Computed values

1. LaCr4N4 in I4/m, neutral N vacancy: r2SCAN+rVV10 M_tot(with vacancy) − M_tot(pristine) 0.80 μB
2. rhombohedral Sn₂Te₃ in R3̄m, #166: vdW-DF3-opt2 mass density 6.55 g/cc, decomposition energy (negative if stable) 33 meV/atom, N(EF) 0.48 per eV per atom
3. trigonal Mg₂TiIr₃ in P3̄m1, #164, (0001) face: r2SCAN meta-GGA vacuum work function 3.98 eV
4. triclinic V₄₀C₁₆S in P1, #1, NM calculation: r2SCAN meta-GGA mass density 6.21 g/cc, cohesive energy 5.93 eV atom⁻¹, N(EF) 0.54 per eV per atom
5. hexagonal Mo₁₅S₁₉ in P6₃/m, #176, (101̄0) face: RPBE RPBE adsorption energy of H 0.16 eV
6. hexagonal LaRh₃Ge₂ in P6/mmm, #191: r2SCAN+rVV10 shear modulus μ 91 GPa, modulus of elasticity in tension 231 GPa
7. Ti7Nb(CO3)16 in P-1: r2SCAN meta-GGA calculated energy gap 0.00 eV
8. tetragonal ScZn₁₅Ge₁₆P₃₂ in I4̄, #82: r2SCAN meta-GGA mass density 4.10 g/cc, decomposition energy (negative if stable) 37 meV/atom, cohesive energy 3.36 eV atom⁻¹
9. tetragonal In₂MoO₆ in P4₂/mnm, #136, (211) face: r2SCAN meta-GGA surface formation energy 0.95 J m-2
10. Nb3AsSe3 in P63/m: r2SCAN meta-GGA mass density 6.44 g/cc, decomposition energy (negative if stable) 3 meV/atom, cohesive energy 5.21 eV atom⁻¹, N(EF) 0.53 per eV per atom
11. Zr48CoSi15 in P1: r2SCAN meta-GGA shear modulus μ 55 GPa, modulus of elasticity in tension 143 GPa
12. PrNi5Sn in P63/mmc: r2SCAN meta-GGA bulk modulus B0 144 GPa
13. tetragonal TiSn₂O₆ in P4₂/mnm, #136: r2SCAN+U average volume per atom 11.6 Å³ per atom
14. triclinic ScTi₉N₉ in P1̄, #2, (1̄21) face: r2SCAN meta-GGA (remark: on (−121), with the saddle 0.39 eV below the gas) H₂O dissociation barrier starting from the gas-phase molecule at the r2SCAN level 0.00 eV
15. hexagonal DyMg₂Cu₉ in P6₃/mmc, #194: r2SCAN meta-GGA average volume per atom 14.2 Å³ per atom
16. rhombohedral Sb₂Se₂S in R3̄m, #166: vdW-DF3-opt2 average volume per atom 25.9 Å³ per atom
17. hexagonal LiTa₂N₃ in P6₃/mcm, #193: r2SCAN meta-GGA shear modulus μ 184 GPa, modulus of elasticity in tension 445 GPa
18. tetragonal Ag₃BiTe₄ in I4̄2m, #121: r2SCAN+rVV10 mass density 6.50 g/cc, decomposition energy (negative if stable) 135 meV/atom, cohesive energy 2.75 eV atom⁻¹, N(EF) 0.46 per eV per atom
19. skutterudite cobalt triarsenide in Im3̄, #204, silver interstitial (Agᵢ): a hydrogen-like model (on r2SCAN's band mass) (remark: a hydrogen-like estimate) defect donor level below the conduction band edge 0.02 eV, min(ET − EV, EC − ET) for the deepest defect level 0.02 eV
20. monoclinic SrReN₃ in C2/c, #15, (110) face: r2SCAN meta-GGA surface formation energy 0.59 J m-2
21. BaCu10P4 in C2/m: DFT (PBEsol) magnetic moment 0.00 Bohr magnetons per atom
22. orthorhombic IrGe in Pnma, #62, (010) face: DFT (PBEsol) surface formation energy 1.82 J m-2
23. Bi2Te3 in C2/m, (001) surface: r2SCAN+rVV10 surface formation energy 0.16 J m-2
24. Ba2Ag3In2 in Cmcm: r2SCAN meta-GGA heat of formation -0.36 eV atom⁻¹